First-principles data

Task: estimate the r²SCAN+D4 result for the neutral carbon interstitial (C_i) in Ag12Zn3Al (P4/mmm) (32-atom supercell, referenced to the pure elements).
Answer: E_form 3.21 eV

Q: What does DFT (r2SCAN) give for a neutral sulfur-site vacancy (VS) (site 3 of 3) in Cd2Zn4S3Se3 (P3m1) (48-atom supercell, referenced to the pure elements)?
A: The E_form is 3.98 eV.

Q: What does DFT (PBEsol) give for the neutral iodine self-interstitial (I_i) in Ca2AsI (R-3m) (28-atom supercell, referenced to the pure elements)?
A: The E_form is 1.45 eV.

Task: estimate the r²SCAN+SOC result for the neutral boron interstitial (B_i) in TaSnSe2 (P63/mmc) (32-atom supercell, referenced to the pure elements) (remark: doubtful: it includes the strain energy of another functional's geometry).
Answer: E_form 2.35 eV

Task: estimate the DFT (LDA) result for the neutral iron self-interstitial (Fe_i) in Na2FeSe2 (Ibam) (30-atom supercell, referenced to the pure elements) (remark: not the ground state; doubtful: it includes the strain energy of another functional's geometry).
Answer: E_form 2.38 eV

Task: estimate the DFT (PBEsol) result for a neutral zinc-site vacancy (VZn) (4-fold site) in LaZn3Si (I4mm) (25-atom supercell, referenced to the pure elements).
Answer: E_form 1.47 eV

Task: estimate the PET-OMAD-S (machine-learned potential) result for a neutral lead-site vacancy (VPb) (site 2 of 3) in Pb5SnTe6 (P2/m) (24-atom supercell, referenced to the pure elements).
Answer: E_form 1.42 eV

Q: What does DFT (r2SCAN) give for a neutral N vacancy (site 3 of 5) in Nb6WC2N5 (P1) (28-atom cell, from the pure elements)?
A: The E_form is 4.15 eV.

Task: estimate the PET-MAD-S 1.6 (machine-learned potential) result for neutral antisite tin on the selenium sublattice (SnSe) in a sheet of Pd5SnSe2 (32-atom supercell, referenced to the pure elements).
Answer: E_form 0.48 eV

Q: What does DFT (r2SCAN) give for a neutral boron-site vacancy (VB) (site 2 of 2) in Ga2B3P5 (Imm2) (30-atom supercell, referenced to the pure elements)?
A: The E_form is 3.27 eV.

Q: What does DFT (PBEsol) give for a neutral Cs vacancy in CsLiI2 (Immm) (32-atom cell, from the pure elements) (remark: doubtful)?
A: The E_form is 4.17 eV.

Q: What does DFT (r2SCAN) give for a neutral calcium-site vacancy (VCa) in CaPt2Ga2 (P4/nmm) (30-atom supercell, referenced to the pure elements)?
A: The E_form is 3.37 eV.

Q: What does WC give for a neutral magnesium-site vacancy (v_Mg) (site 3 of 3) in Mg6VZnO8 (P4/mmm) (32-atom supercell, referenced to the pure elements) (remark: doubtful: it includes the strain energy of another functional's geometry)?
A: The E_form is 2.59 eV.

Task: estimate the hybrid DFT (HSE06) result for neutral antisite platinum on the palladium sublattice (PtPd) (site 2 of 2) in Ba8Pt2Pd3 (C2/m) (26-atom supercell, referenced to the pure elements) (remark: doubtful: it includes the strain energy of another functional's geometry).
Answer: E_form -0.52 eV

Q: What does DFT (LDA) give for a neutral hafnium-site vacancy (VHf) (next to 8 Cu, 4 Ga and 2 Hf) in Hf2Cu3Ga (Fmmm) (36-atom supercell, referenced to the pure elements) (remark: doubtful: it includes the strain energy of another functional's geometry)?
A: The E_form is 3.21 eV.

Task: estimate the r²SCAN+SOC result for a neutral Cu-on-Zn antisite in SrIrCuZn (R3m) (32-atom cell, from the pure elements) (remark: doubtful: it includes the strain energy of another functional's geometry).
Answer: E_form 0.65 eV

Task: estimate the PET-OMat-S (machine-learned potential) result for a neutral aluminum-site vacancy (VAl) (next to 2 Al, 2 Cu, 4 Pt and 2 Ti) in TiPt2CuAl2 (P2/m) (36-atom supercell, referenced to the pure elements).
Answer: E_form 1.88 eV

Task: estimate the DFT (r2SCAN) result for a neutral H vacancy in BaMgAsH (P4/nmm) (32-atom cell, from the pure elements).
Answer: E_form 1.21 eV

Q: What does hybrid DFT (HSE06) give for a neutral lithium-site vacancy (VLi) in NaLiBe2P2 (P-3m1) (54-atom supercell, referenced to the pure elements) (remark: doubtful: it includes the strain energy of another functional's geometry)?
A: The E_form is 2.91 eV.

Task: estimate the DFT (r2SCAN) result for a neutral yttrium-site vacancy (VY) (site 2 of 2) in YScAlN3 (P3m1) (48-atom supercell, referenced to the pure elements).
Answer: E_form 8.44 eV

Q: What does r²SCAN+SOC give for a neutral platinum-site vacancy (VPt) in YScRhPt (P4mm) (32-atom supercell, referenced to the pure elements)?
A: The E_form is 2.05 eV.

Task: estimate the r²SCAN+rVV10 result for neutral antisite calcium on the lanthanum sublattice (CaLa) in CaLa2CoO6 (R-3) (30-atom supercell, referenced to the pure elements) (remark: doubtful: it includes the strain energy of another functional's geometry).
Answer: E_form 3.07 eV

Q: What does DFT (PBEsol) give for a neutral As vacancy in Y8As3Te4Se (R-3m) (32-atom cell, from the pure elements)?
A: The E_form is 4.02 eV.

Task: estimate the hybrid DFT (HSE06) result for a neutral Se interstitial in Sc2Se3 (C2/c) (30-atom cell, Se-rich) (remark: doubtful: it includes the strain energy of another functional's geometry).
Answer: E_form 1.39 eV